amorphous indium gallium zinc oxide with an atomic ratio of In:Ga:Zn = 2:1:1, O atom (bonded to 1 Ga and 2 Zn; to 1 Ga and 3 Zn without the defect; 3.32 Å from the defect) at an O vacancy (charge +2; the missing O was bonded to 1 In, 2 Ga and 1 Zn; nearest metals Ga at 2.1 Å, Ga at 2.2 Å, In at 2.7 Å, Ga at 3.0 Å and Zn at 3.1 Å) | LAK on r²SCAN geometries (remark: such values missed their lab check; a learned potential made the glass; includes a lasting rearrangement of the glass) | electric quadrupole coupling constant C_Q of the O-17 nucleus: 5.07 MHz
low-density a-InGaZnO₄ model with ρ = 5.53 g·cm⁻³, O atom (bonded to 1 In, 1 Ga and 1 Zn at 1.89 to 2.14 Å), defect-free, quenched sample 7 | DFT-r2SCAN (remark: such values missed their lab check; a learned potential made the glass) | electric quadrupole coupling constant C_Q of the O-17 nucleus: 4.48 MHz | ηQ: 0.38
amorphous indium gallium zinc oxide with an atomic ratio of In:Ga:Zn = 1:1:4, O atom (bonded to 1 In, 2 Ga and 1 Zn; 3.01 Å from the defect) at an O vacancy holding one H (charge +1; as H on metal; the missing O was bonded to 1 Ga and 3 Zn; nearest metals Ga at 1.7 Å, Zn at 1.9 Å, Zn at 2.5 Å, Zn at 2.6 Å and Zn at 3.2 Å) | LAK on r²SCAN geometries (remark: such values missed their lab check; a learned potential made the glass; includes a lasting rearrangement of the glass) | electric quadrupole coupling constant C_Q of the O-17 nucleus: 1.32 MHz
amorphous indium gallium zinc oxide with an atomic ratio of In:Ga:Zn = 1:1:2, O atom (bonded to 1 Ga and 3 Zn; 3.40 Å from the defect) at interstitial H (charge +1; as a hydroxyl; nearest metals Ga at 2.5 Å, Zn at 2.6 Å, Zn at 2.6 Å, Ga at 2.7 Å and In at 2.7 Å) | HSE06 on r²SCAN geometries (remark: such values missed their lab check; a learned potential made the glass) | electric quadrupole coupling constant C_Q of the O-17 nucleus: -4.81 MHz
In-Zn-O in the amorphous phase (In:Zn at. ratio 5:1), O atom (bonded to 3 In and 1 Zn at 1.95 to 2.56 Å), defect-free, quenched sample 1 | DFT-r2SCAN (remark: such values missed their lab check; a learned potential made the glass) | electric quadrupole coupling constant C_Q of the O-17 nucleus: 2.43 MHz | ηQ: 0.83
amorphous indium gallium zinc oxide with an atomic ratio of In:Ga:Zn = 1:2:1, O atom (bonded to 3 Ga; 2.73 Å from the defect) at interstitial H (charge -1; as a hydroxyl; nearest metals In at 2.6 Å, Ga at 2.6 Å, In at 2.6 Å, Ga at 2.9 Å and Ga at 3.3 Å) | LAK on r²SCAN geometries (remark: such values missed their lab check; a learned potential made the glass; metals trap two of the electrons, and in HSE06 such forms are almost never as stable as charge +1; includes a lasting rearrangement of the glass) | electric quadrupole coupling constant C_Q of the O-17 nucleus: 5.46 MHz
Ga-Zn-O in the amorphous phase (Ga:Zn at. ratio 1:1), O atom (bonded to 2 Ga and 1 Zn at 1.82 to 1.96 Å), defect-free, quenched sample 2 | HSE06 on r²SCAN geometries (remark: such values missed their lab check; a learned potential made the glass) | electric quadrupole coupling constant C_Q of the O-17 nucleus: 5.21 MHz
amorphous In-Ga-Zn oxide (In:Ga:Zn = 3:1:2), O atom (bonded to 2 In and 1 Zn at 1.93 to 2.09 Å), defect-free, quenched sample 2 | HSE06 on r²SCAN geometries (remark: such values missed their lab check; a learned potential made the glass) | electric quadrupole coupling constant C_Q of the O-17 nucleus: 5.41 MHz
amorphous In-Ga-Zn oxide (In:Ga:Zn = 1:3:2), O atom (bonded to 1 In and 2 Ga; 3.32 Å from the defect) at interstitial H (charge -1; as H on metal; nearest metals Ga at 1.6 Å, Zn at 2.0 Å, Ga at 2.6 Å, Ga at 2.9 Å and Ga at 3.0 Å) | HSE06 on r²SCAN geometries (remark: such values missed their lab check; a learned potential made the glass; usually not the lowest form at this charge) | electric quadrupole coupling constant C_Q of the O-17 nucleus: 5.31 MHz
In-Zn-O in the amorphous phase (In:Zn at. ratio 1:3), O atom (bonded to 1 In and 3 Zn; 2.81 Å from the defect) at an O vacancy holding one H (charge +1; as H on metal; the missing O was bonded to 2 In and 2 Zn; nearest metals Zn at 1.8 Å, Zn at 2.3 Å, In at 2.5 Å, In at 2.6 Å and Zn at 2.8 Å) | DFT-r2SCAN (remark: such values missed their lab check; a learned potential made the glass) | electric quadrupole coupling constant C_Q of the O-17 nucleus: 0.95 MHz | ηQ: 0.36
amorphous indium gallium zinc oxide with an atomic ratio of In:Ga:Zn = 3:1:1, O atom (bonded to 1 In, 2 Ga and 1 Zn; 3.20 Å from the defect) at an O vacancy holding two H (charge +2; as one H on metal and a hydroxyl; the missing O was bonded to 3 In and 1 Ga; nearest metals Ga at 1.7 Å, In at 2.3 Å, In at 2.6 Å, In at 2.9 Å and In at 3.3 Å) | DFT-r2SCAN (remark: such values missed their lab check; a learned potential made the glass) | electric quadrupole coupling constant C_Q of the O-17 nucleus: 4.56 MHz | ηQ: 0.28
amorphous In-Ga-Zn oxide (In:Ga:Zn = 2:1:2), O atom (bonded to 1 In, 1 Ga and 2 Zn at 1.93 to 2.11 Å), defect-free, quenched sample 3 | r²SCAN with semicore states (remark: such values missed their lab check; a learned potential made the glass) | electric quadrupole coupling constant C_Q of the O-17 nucleus: 2.17 MHz
amorphous indium gallium zinc oxide with an atomic ratio of In:Ga:Zn = 4:2:3, O atom (bonded to 2 In and 2 Zn; 3.02 Å from the defect) at an O vacancy holding one H (charge +1; as H on metal; the missing O was bonded to 2 In and 1 Ga; nearest metals Ga at 1.6 Å, In at 2.1 Å, In at 2.9 Å, In at 3.1 Å and Ga at 3.2 Å) | LAK on r²SCAN geometries (remark: such values missed their lab check; a learned potential made the glass) | electric quadrupole coupling constant C_Q of the O-17 nucleus: -3.15 MHz
amorphous In-Ga oxide (In:Ga = 3:1), O atom (bonded to 3 In and 1 Ga at 1.86 to 2.30 Å), defect-free, quenched sample 4 | HSE06 on r²SCAN geometries (remark: such values missed their lab check; a learned potential made the glass) | electric quadrupole coupling constant C_Q of the O-17 nucleus: -2.30 MHz
In₂O₃ in the amorphous state, O atom (bonded to 3 In; 2.52 Å from the defect) at interstitial H (charge -1; as H on metal; nearest metals In at 1.9 Å, In at 2.0 Å, In at 2.8 Å, In at 2.8 Å and In at 3.1 Å) | LAK on r²SCAN geometries (remark: such values missed their lab check; a learned potential made the glass; usually not the lowest form at this charge; includes a lasting rearrangement of the glass) | electric quadrupole coupling constant C_Q of the O-17 nucleus: 3.65 MHz
Ga₂O₃ in the amorphous state, O atom (bonded to 3 Ga; 3.47 Å from the defect) at interstitial H (charge -1; as a hydroxyl; nearest metals Ga at 2.5 Å, Ga at 2.5 Å, Ga at 2.8 Å, Ga at 3.0 Å and Ga at 3.0 Å) | LAK on r²SCAN geometries (remark: such values missed their lab check; a learned potential made the glass; metals trap two of the electrons, and in HSE06 such forms are almost never as stable as charge +1; includes a lasting rearrangement of the glass) | electric quadrupole coupling constant C_Q of the O-17 nucleus: 3.80 MHz
In-Ga-O in the amorphous phase (In:Ga at. ratio 1:5), O atom (neighbours Ga at 1.83 Å (which has 4 O), Ga at 1.90 Å (4 O), Ga at 2.01 Å (4 O); 2.27 Å from the defect) at an O vacancy holding one H (charge +1; as H on metal; the missing O was bonded to 3 Ga; nearest metals Ga at 1.8 Å, Ga at 1.8 Å, Ga at 2.2 Å, Ga at 3.5 Å and Ga at 3.9 Å) | LAK on r²SCAN geometries (remark: such values missed their lab check; a learned potential made the glass) | electric quadrupole coupling constant C_Q of the O-17 nucleus: 5.07 MHz | ηQ: 0.65
amorphous In-Ga-Zn oxide (In:Ga:Zn = 2:2:1), O atom (bonded to 2 In and 2 Ga at 1.88 to 2.43 Å), defect-free, quenched sample 3 | LAK on r²SCAN geometries (remark: such values missed their lab check; a learned potential made the glass) | electric quadrupole coupling constant C_Q of the O-17 nucleus: 1.25 MHz
amorphous In-Ga-Zn oxide (In:Ga:Zn = 2:3:1), O atom (bonded to 3 In; 3.28 Å from the defect) at an O vacancy holding one H (charge +1; as H on metal; the missing O was bonded to 1 In and 2 Ga; nearest metals Ga at 1.7 Å, In at 2.0 Å, Ga at 2.8 Å, Ga at 2.9 Å and Ga at 3.3 Å) | HSE06 on r²SCAN geometries (remark: such values missed their lab check; a learned potential made the glass) | electric quadrupole coupling constant C_Q of the O-17 nucleus: 3.21 MHz
amorphous In-Zn oxide (In:Zn = 1:1), O atom (bonded to 3 In and 1 Zn; to 3 In and 2 Zn without the defect; 3.57 Å from the defect) at interstitial H (charge -1; as a hydroxyl; nearest metals Zn at 2.3 Å, In at 2.5 Å, In at 2.6 Å, In at 2.8 Å and In at 2.8 Å) | HSE06 on r²SCAN geometries (remark: such values missed their lab check; a learned potential made the glass; metals trap two of the electrons, and in HSE06 such forms are almost never as stable as charge +1; includes a lasting rearrangement of the glass) | electric quadrupole coupling constant C_Q of the O-17 nucleus: 2.78 MHz
amorphous In-Ga-Zn oxide (In:Ga:Zn = 10:1:1), O atom (bonded to 3 In and 1 Zn; 2.98 Å from the defect) at interstitial H (charge -1; as H on metal; nearest metals Zn at 1.8 Å, In at 2.0 Å, In at 2.1 Å, Zn at 3.2 Å and In at 3.3 Å) | LAK on r²SCAN geometries (remark: such values missed their lab check; a learned potential made the glass; usually not the lowest form at this charge; the sign means little, as η is near 1) | electric quadrupole coupling constant C_Q of the O-17 nucleus: -2.08 MHz
amorphous Ga-Zn oxide (Ga:Zn = 5:1), O atom (bonded to 3 Ga; 2.54 Å from the defect) at an O vacancy holding one H (charge -1; as H on metal; the missing O was bonded to 2 Ga and 1 Zn; nearest metals Ga at 1.2 Å, Ga at 1.8 Å, Zn at 2.5 Å, Ga at 3.3 Å and Ga at 3.3 Å) | DFT-r2SCAN (remark: such values missed their lab check; a learned potential made the glass; metals trap two of the electrons, and in HSE06 such forms are almost never as stable as charge +1) | electric quadrupole coupling constant C_Q of the O-17 nucleus: 5.74 MHz | ηQ: 0.41
amorphous indium gallium zinc oxide with an atomic ratio of In:Ga:Zn = 5:1:3, O atom (bonded to 4 In at 2.14 to 2.47 Å), defect-free, quenched sample 4 | HSE06 on r²SCAN geometries (remark: such values missed their lab check; a learned potential made the glass) | electric quadrupole coupling constant C_Q of the O-17 nucleus: -3.66 MHz
amorphous indium gallium zinc oxide with an atomic ratio of In:Ga:Zn = 1:3:6, O atom (bonded to 1 Ga and 2 Zn; 3.16 Å from the defect) at an O vacancy (charge +2; the missing O was bonded to 1 In and 2 Zn; nearest metals In at 2.3 Å, Zn at 2.6 Å, Zn at 2.9 Å, Zn at 2.9 Å and Zn at 3.1 Å) | HSE06 on r²SCAN geometries (remark: such values missed their lab check; a learned potential made the glass) | electric quadrupole coupling constant C_Q of the O-17 nucleus: 6.32 MHz
amorphous Ga-Zn oxide (Ga:Zn = 1:5), O atom (neighbours Zn at 1.84 Å (which has 4 O), Zn at 1.89 Å (4 O), Zn at 1.91 Å (3 O); 2.93 Å from the defect) at interstitial H (charge -1; as H on metal; nearest metals Zn at 1.6 Å, Zn at 1.7 Å, Zn at 3.2 Å, Zn at 3.2 Å and Zn at 3.2 Å) | LAK on r²SCAN geometries (remark: such values missed their lab check; a learned potential made the glass; usually not the lowest form at this charge) | electric quadrupole coupling constant C_Q of the O-17 nucleus: 4.75 MHz | ηQ: 0.03